Cu2Au5Al intermetallic (Pbam), (0 1 0) surface plane | r2SCAN | work function: 4.67 eV
Zr3N2 (zirconium nitride) (Immm), (0 1 1) surface plane | r²SCAN+rVV10 | work function: 3.46 eV
GeHLaNi (P4/nmm), (2 0 1) surface plane, spin polarisation off | r2SCAN | work function: 3.59 eV
Nb4Au (Fmmm), (010) surface | r2SCAN | work function: 4.47 eV
ZrPdSi (zirconium palladium silicide) (Pnma), (1 1 2) surface plane | r2SCAN | work function: 4.23 eV
V6AuAl intermetallic (Pm-3), (2 0 1) surface plane | r2SCAN | work function: 4.30 eV
1T-zirconium ditelluride, (0001) surface plane | r²SCAN+D4 | work function: 5.02 eV
Hf2S3 (hafnium sulfide) (C2/m), (1 3 1) surface plane | r2SCAN | work function: 3.83 eV
PrNb2Ir2 (I4/mmm), (105) surface | r2SCAN | work function: 3.43 eV
SrPtSn intermetallic (Pnma), (1 0 0) surface plane | r2SCAN | work function: 2.39 eV
Bi3S6Te (P2_1/m), (1 0 -2) surface plane | LDA | work function: 4.79 eV
Rh2NbIn intermetallic (I4/mmm), (1 1 0) surface plane | r²SCAN+rVV10 | work function: 4.40 eV